Relaxed structures from a DFT study of the gas-phase reaction Ru(C2H5)Cp(CO)2 + Si(O)(OSiH3)2 → Ru(OSi(OSiH3)2(CH2CH3))Cp(CO)2; second reactant: a molecular model of a silanone, surface modeled: silica

They can include metastable forms and fragments. Learned potentials proposed many of the starting structures.

A free molecule (9 C, 16 H, 5 O, 1 Ru and 3 Si atoms, singlet), relaxed in ωB97X-D3(BJ):
34
pbc="F F F"
Ru -0.046 -1.44 -1.488
C 0.706 1.642 3.615
H 1.001 1.594 4.676
H -0.348 1.962 3.578
H 1.303 2.439 3.141
C 0.905 0.299 2.901
H 0.32 -0.495 3.395
H 1.959 -0.022 2.963
Si 0.421 0.345 1.109
O 0.672 -1.059 0.4
O 1.244 1.579 0.361
Si 2.82 1.818 0.002
H 3.333 0.74 -0.886
H 2.956 3.123 -0.691
H 3.643 1.834 1.243
O -1.156 0.842 0.993
Si -1.789 2.212 0.366
H -1.32 3.423 1.086
H -3.269 2.116 0.49
H -1.461 2.35 -1.079
C -1.288 -2.921 -2.538
H -0.884 -3.624 -3.267
C -1.424 -3.154 -1.122
H -1.146 -4.058 -0.584
C -2.021 -1.99 -0.559
H -2.186 -1.81 0.503
C -2.246 -1.039 -1.586
H -2.7 -0.057 -1.464
C -1.787 -1.621 -2.825
H -1.842 -1.159 -3.81
C 0.571 0.165 -2.259
O 0.877 1.112 -2.82
C 1.605 -2.299 -1.817
O 2.581 -2.847 -2.027

The reactants' complex (9 C, 16 H, 5 O, 1 Ru and 3 Si atoms, singlet), relaxed in ωB97X-D3(BJ):
34
pbc="F F F"
Ru -1.003 -0.66 0.921
C 1.078 -0.866 1.353
H 1.587 0.091 1.173
H 1.139 -1.07 2.435
C 1.759 -1.975 0.558
H 1.288 -2.96 0.711
H 1.74 -1.772 -0.524
H 2.82 -2.071 0.849
C -3.059 -1.199 1.713
H -3.828 -0.457 1.923
C -2.862 -1.87 0.482
H -3.449 -1.732 -0.425
C -1.742 -2.764 0.633
H -1.353 -3.441 -0.126
C -1.283 -2.655 1.976
H -0.44 -3.194 2.405
C -2.067 -1.676 2.642
H -1.961 -1.37 3.682
C -0.473 -0.051 -0.68
O -0.089 0.374 -1.714
C -0.848 1.08 1.652
O -0.817 2.102 2.151
O 1.306 2.236 -0.21
Si 1.031 2.084 -1.701
O -0.069 2.973 -2.487
Si -1.308 3.835 -1.809
H -2.196 4.266 -2.915
H -0.793 5.019 -1.083
H -2.071 2.963 -0.877
O 2.122 1.577 -2.777
Si 3.628 0.941 -2.524
H 3.547 -0.208 -1.589
H 4.127 0.476 -3.841
H 4.54 1.974 -1.978

The reactants' complex (9 C, 16 H, 5 O, 1 Ru and 3 Si atoms, singlet), relaxed in ωB97X-D3(BJ):
34
pbc="F F F"
Ru -0.531 0.536 1.438
C 1.327 0.53 2.488
H 1.802 1.523 2.457
H 1.078 0.344 3.546
C 2.313 -0.517 1.978
H 1.888 -1.533 1.984
H 2.628 -0.311 0.942
H 3.227 -0.541 2.599
C -1.965 -0.497 2.831
H -2.189 -0.155 3.841
C -2.678 -0.134 1.63
H -3.521 0.554 1.572
C -2.09 -0.825 0.543
H -2.343 -0.764 -0.515
C -1.003 -1.617 1.056
H -0.368 -2.261 0.45
C -0.957 -1.432 2.467
H -0.24 -1.888 3.148
C 0.317 0.921 -0.097
O 0.827 1.086 -1.151
C -0.704 2.339 1.956
O -0.819 3.431 2.272
O -0.687 -1.006 -2.181
Si 0.238 0.044 -2.788
O 1.736 -0.277 -3.298
Si 2.691 -1.574 -2.921
H 4.062 -1.258 -3.387
H 2.198 -2.797 -3.597
H 2.7 -1.781 -1.45
O -0.304 1.331 -3.602
Si -1.826 1.977 -3.562
H -1.758 3.309 -4.206
H -2.783 1.111 -4.291
H -2.266 2.129 -2.149

An intermediate (9 C, 16 H, 5 O, 1 Ru and 3 Si atoms, singlet), relaxed in ωB97X-D3(BJ):
34
pbc="F F F"
Ru -0.02 -1.349 -0.972
C 0.295 -0.819 1.476
H -0.024 -1.704 0.805
H -0.477 -0.965 2.25
C 1.691 -1.145 2.026
H 1.802 -2.219 2.241
H 2.479 -0.863 1.311
H 1.878 -0.59 2.957
C -1.621 -0.455 -2.234
H -1.664 0.609 -2.464
C -0.86 -1.442 -2.95
H -0.266 -1.267 -3.845
C -1.104 -2.714 -2.316
H -0.688 -3.669 -2.636
C -1.946 -2.507 -1.195
H -2.317 -3.271 -0.512
C -2.246 -1.097 -1.14
H -2.847 -0.605 -0.376
C 1.094 0.338 -1.354
O 1.647 0.607 -2.385
C 1.602 -2.281 -1.068
O 2.573 -2.876 -1.186
O 1.121 1.295 -0.334
Si 0.17 0.959 0.972
O 0.765 1.879 2.177
Si 2.073 2.872 2.316
H 2.11 3.352 3.72
H 1.946 4.028 1.396
H 3.32 2.124 2.018
O -1.382 1.388 0.727
Si -2.105 2.788 0.252
H -1.243 3.954 0.568
H -3.401 2.903 0.965
H -2.357 2.74 -1.211

The reactants' complex (9 C, 16 H, 5 O, 1 Ru and 3 Si atoms, singlet), relaxed in ωB97X-D3(BJ):
34
pbc="F F F"
Ru -1.226 -0.472 -0.941
C 0.216 -1.35 -2.241
H 0.849 -1.981 -1.597
H -0.337 -2.027 -2.912
C 1.104 -0.423 -3.065
H 0.521 0.238 -3.727
H 1.728 0.223 -2.425
H 1.792 -0.999 -3.709
C -1.631 -2.584 -0.249
H -1.134 -3.437 -0.709
C -1.131 -1.814 0.84
H -0.214 -1.971 1.405
C -2.089 -0.776 1.117
H -1.96 -0.031 1.901
C -3.145 -0.888 0.18
H -4.026 -0.249 0.122
C -2.855 -2.007 -0.684
H -3.483 -2.371 -1.497
C -1.871 0.491 -2.429
O -2.285 1.071 -3.323
C -0.052 0.794 -0.441
O 0.697 1.592 0.002
O 0.411 0.441 2.518
Si 1.41 1.413 1.9
O 1.434 2.997 2.206
Si 0.273 3.951 2.898
H 0.693 5.359 2.705
H 0.155 3.654 4.346
H -1.033 3.722 2.229
O 2.898 0.973 1.445
Si 3.446 -0.551 1.117
H 2.481 -1.247 0.225
H 4.75 -0.414 0.426
H 3.616 -1.328 2.368
